DFT results

crystal	symmetry	system	functional	remark	E_form [eV]
orthorhombic Li2H4O2BrI	Pmm2	point defect Va(H)⁰ (site 1 of 2), pure-element reservoirs, 40-atom supercell	LDA	doubtful: it includes the strain energy of another functional's geometry	2.56
trigonal Ag2IrF6	P-31m	point defect Va(Ag)⁰, pure-element reservoirs, 27-atom supercell	SevenNet-0 (machine-learned potential)	-	0.39
rhombohedral HfSeH2	R3m	point defect Va(Hf)⁰, pure-element reservoirs, 32-atom supercell	LDA	doubtful: it includes the strain energy of another functional's geometry	6.51
tetragonal Sr2ZnGa4Ge3	P-4m2	point defect Va(Ga)⁰ (site 3 of 3), pure-element reservoirs, 30-atom supercell	HSE06	doubtful: it includes the strain energy of another functional's geometry	0.74
Hf6CN5	P2/m	neutral C-on-N antisite (site 3 of 3), 24-atom cell, from the pure elements	r2SCAN	-	1.13
cubic PtGaGe	F-43m	point defect Ge(Ga)⁰, pure-element reservoirs, 24-atom supercell	SCAN+rVV10	doubtful: it includes the strain energy of another functional's geometry	0.28
Zr3Ni4Ge2Si2	C2/m	neutral Ni-on-Ge antisite, 33-atom cell, from the pure elements	PBEsol	doubtful: it relaxed to a cell whose proportions differ from the given one's by over 8%	1.55
trigonal Ta5WAl2C4	P-3m1	point defect C(Al)⁰, pure-element reservoirs, 48-atom supercell	HSE06	doubtful: it includes the strain energy of another functional's geometry	4.20
tetragonal Ca2RuNiGe2	P-4m2	point defect Ge(Ca)⁰, pure-element reservoirs, 24-atom supercell	PET-MAD-S 1.6 (machine-learned potential)	-	1.85
monoclinic GaAl5P3As3	Pm	point defect Va(As)⁰ (site 1 of 3), pure-element reservoirs, 24-atom supercell	PBEsol+D3(BJ)	doubtful: it includes the strain energy of another functional's geometry	3.88
tetragonal ordered Cd0.2Zn0.8Te	I-4	point defect Va(Te)⁰ (next to 1 Cd and 3 Zn), pure-element reservoirs, 30-atom supercell	r2SCAN	-	3.07
tetragonal NbRh5Si	P4/mmm	point defect Va(Si)⁰, pure-element reservoirs, 28-atom supercell	PBEsol	-	4.77